[DFT (r2SCAN)] Ru4AlGe3 [P4/mmm]: interband part of Im ε(ω) at a photon energy of 0.5 eV = 25, interband part of Im ε(ω) at a photon energy of 0.75 eV = 8.2, interband part of Im ε(ω) at a photon energy of 1 eV = 4.6, interband part of Im ε(ω) at a photon energy of 1.25 eV = 5.3, interband part of Im ε(ω) at a photon energy of 1.5 eV = 8.5, interband part of Im ε(ω) at a photon energy of 2 eV = 13
[r²SCAN+rVV10] Ba2ZnZrSe5 [No. 36]: band gap pressure coefficient = -46.3 meV/GPa, calculated dE_g/d ln V = 2.03 eV, calculated slope of the minimum direct gap vs. ln(V/V0) = 1.68 eV, bulk modulus = 43.7 GPa
[DFT (r2SCAN)] FeRh4Ir [No. 47]: V/N = 13.6 Å³ per atom
[DFT (r2SCAN)] La2YMg [No. 139]: dNN(Y–Mg) = 3.36 Å, dNN(La–Mg) = 3.39 Å, La–La nearest-neighbor distance = 3.73 Å
[DFT (r2SCAN)] Sr4CdTl3 [No. 139]: plasma energy = 4.36 eV, RMS Fermi velocity = 6.41 ×10⁵ m/s, λ × ρ0 = 18.0 ×10⁻¹⁶ Ω m², lowest Drude plasma frequency = 4.21 eV, maximum plasma frequency = 4.64 eV, figure of merit ρλ along the optimal transport axis = 17.0 ×10⁻¹⁶ Ω m²
[DFT (r2SCAN)] TbDy2YN4 [No. 10]: energy spacing of the two uppermost valence bands = 0.00 eV
[r²SCAN+U] SrCaCr(PO4)2 [No. 2]: C45 = 9.1 GPa, C46 = -10.2 GPa, C56 = 10.8 GPa
[DFT (r2SCAN)] ZnGa2Bi2 [No. 127]: ΔHf = 0.16 eV per atom